DFT results

When the O_C-O_C associate in 4H-SiC (4H polytype, charge +2, C1 symmetry, atom: the defect's O with the shorter distance to its nearest Si, with 3 Si as neighbours) is calculated with PBEsol at r2SCAN's lattice, the ω_E (stiffest axis, all other atoms clamped) is 566 1/cm. We ran r2SCAN on the Nᵢ-Nᵢ associate in baddeleyite-type HfO₂ (charge -1, Ci symmetry, atom: one of the defect's two N, with 1 N and 3 Hf as neighbours) and found that its ω_E (stiffest axis, all other atoms clamped) is 1461 1/cm, its Einstein-oscillator wavenumber ν̃_E for one atom vibrating along its second-stiffest axis in an otherwise rigid lattice is 565 1/cm and its ν̃_E (softest axis, all other atoms fixed) is 389 1/cm. We ran r2SCAN on the Ga_Si-C_Si associate in c-Si (charge -1, C3v symmetry, atom: the defect's C, with 3 Si and 1 Ga as neighbours) and found that its ω_E (stiffest axis, all other atoms clamped) is 596 1/cm, its Einstein-oscillator wavenumber ν̃_E for one atom vibrating along its second-stiffest axis in an otherwise rigid lattice is 591 1/cm and its ν̃_E (softest axis, all other atoms fixed) is 503 1/cm. We ran r2SCAN on the Ge_C-B_C associate in cubic diamond (C) (charge +1, C3v symmetry, atom: the defect's B, with 3 C and 1 Ge as neighbours) and found that its ω_E (stiffest axis, all other atoms clamped) is 1033 1/cm, its Einstein-oscillator wavenumber ν̃_E for one atom vibrating along its second-stiffest axis in an otherwise rigid lattice is 1026 1/cm and its ν̃_E (softest axis, all other atoms fixed) is 829 1/cm. When the Sr_Hf-C_O associate in ordered Hf₀.₅Zr₀.₅O₂ in Pc, #7 (polar orthorhombic phase, Hf and Zr in alternate (001) planes, charge +4, at a 3-fold site of O, C1 symmetry, atom: the defect's C, with 3 O, 1 Sr, 1 Hf and 1 Zr as neighbours) is calculated with r2SCAN (remark: the structure changed as it relaxed), the ω_E (stiffest axis, all other atoms clamped) is 1339 1/cm, the Einstein-oscillator wavenumber ν̃_E for one atom vibrating along its second-stiffest axis in an otherwise rigid lattice is 1249 1/cm and the ν̃_E (softest axis, all other atoms fixed) is 768 1/cm. When the Hf_Si-C_Si associate in beta-Si₃N₄ (charge -2, C1 symmetry, atom: the defect's C, with 2 N and 1 Si as neighbours) is calculated with r2SCAN, the ω_E (stiffest axis, all other atoms clamped) is 1218 1/cm, the Einstein-oscillator wavenumber ν̃_E for one atom vibrating along its second-stiffest axis in an otherwise rigid lattice is 983 1/cm and the ν̃_E (softest axis, all other atoms fixed) is 510 1/cm. When the Hᵢ-Fᵢ associate in monoclinic ZrO₂ in P2₁/c, #14 (charge 0, C1 symmetry, atom: the defect's H, with 1 O and 1 Zr as neighbours) is calculated with r2SCAN (remark: the structure may be metastable in r2SCAN), the ω_E (stiffest axis, all other atoms clamped) is 3502 1/cm, the Einstein-oscillator wavenumber ν̃_E for one atom vibrating along its second-stiffest axis in an otherwise rigid lattice is 854 1/cm and the ν̃_E (softest axis, all other atoms fixed) is 748 1/cm. We ran HSE06 at r2SCAN's lattice on N_O in α-quartz SiO₂ (charge 0, C1 symmetry, atom: the defect's N, with 2 Si as neighbours) and found that its ω_E (stiffest axis, all other atoms clamped) is 981 1/cm. When N on O's site next to N on O's site in β-Ga2O3 in C2/m (charge 0, at a 3-fold site of O, C2h symmetry, atom: the other of the defect's two N, with 1 N and 3 Ga as neighbours) is calculated with PBEsol at r2SCAN's lattice, the ω_E (stiffest axis, all other atoms clamped) is 651 1/cm. We ran RPBE at r2SCAN's lattice on F_O in cubic In₂O₃ (charge +1, C1 symmetry, atom: the defect's F, with 4 In and 2 O as neighbours) and found that its ω_E (stiffest axis, all other atoms clamped) is 372 1/cm. We ran PBEsol at r2SCAN's lattice on N_Al in wurtzite AlN in P6₃mc, #186 (charge +2, C3v symmetry, atom: the defect's N, with 4 N as neighbours) and found that its ω_E (stiffest axis, all other atoms clamped) is 648 1/cm. We ran r2SCAN on the Vac_O-F_O associate in zincite (ZnO) (charge +1, Cs symmetry, atom: the defect's F, with 4 Zn as neighbours) and found that its ω_E (stiffest axis, all other atoms clamped) is 266 1/cm, its Einstein-oscillator wavenumber ν̃_E for one atom vibrating along its second-stiffest axis in an otherwise rigid lattice is 261 1/cm and its ν̃_E (softest axis, all other atoms fixed) is 200 1/cm. When the Oᵢ-C_Al associate in alpha-Al₂O₃ (charge -1, C1 symmetry, atom: the defect's O, with 1 C as neighbours) is calculated with r2SCAN, the ω_E (stiffest axis, all other atoms clamped) is 1355 1/cm, the Einstein-oscillator wavenumber ν̃_E for one atom vibrating along its second-stiffest axis in an otherwise rigid lattice is 545 1/cm and the ν̃_E (softest axis, all other atoms fixed) is 425 1/cm. When Si on Al's site next to Sr on La's site in rhombohedral LaAlO3 in R-3c (charge 0, C1 symmetry, atom: the defect's Si, with 6 O as neighbours) is calculated with r2SCAN, the ω_E (stiffest axis, all other atoms clamped) is 490 1/cm, the Einstein-oscillator wavenumber ν̃_E for one atom vibrating along its second-stiffest axis in an otherwise rigid lattice is 485 1/cm and the ν̃_E (softest axis, all other atoms fixed) is 478 1/cm. When the Hᵢ-Li_Ga associate in wurtzite GaN (charge -1, C3v symmetry, atom: the defect's H, with 1 N and 1 Li as neighbours) is calculated with r2SCAN, the ω_E (stiffest axis, all other atoms clamped) is 3456 1/cm, the Einstein-oscillator wavenumber ν̃_E for one atom vibrating along its second-stiffest axis in an otherwise rigid lattice is 757 1/cm and the ν̃_E (softest axis, all other atoms fixed) is 753 1/cm.